Computed values

Formula	Symmetry	Theory	Result
VPd4Pt3	Immm	r²SCAN	EFG Vzz (V) -1.84 ×10²¹ V/m²; electric field gradient asymmetry η at the vanadium nucleus 0.43; magnitude of the V quadrupole coupling constant 2.31 MHz; highest pure quadrupole resonance frequency of vanadium 0.487 MHz
RbNaZrCl6	P-31c	r2SCAN+rVV10	EFG Vzz (Rb) -0.75 ×10²¹ V/m²; electric field gradient asymmetry η at the rubidium nucleus 0.00; magnitude of the Rb quadrupole coupling constant 2.43 MHz; highest pure quadrupole resonance frequency of rubidium 1.21 MHz; EFG Vzz (Na) 0.19 ×10²¹ V/m²; electric field gradient asymmetry η at the sodium nucleus 0.00
AcGaAlH	P3m1	r²SCAN	EFG Vzz (Ac) 8.60 ×10²¹ V/m²; electric field gradient asymmetry η at the actinium nucleus 0.00; EFG Vzz (Ga) 0.11 ×10²¹ V/m²; electric field gradient asymmetry η at the gallium nucleus 0.00; magnitude of the Ga quadrupole coupling constant 0.454 MHz; highest pure quadrupole resonance frequency of gallium 0.227 MHz
Pd5Se	C2/m	r²SCAN	EFG Vzz (Se) -4.79 ×10²¹ V/m²; electric field gradient asymmetry η at the selenium nucleus 0.17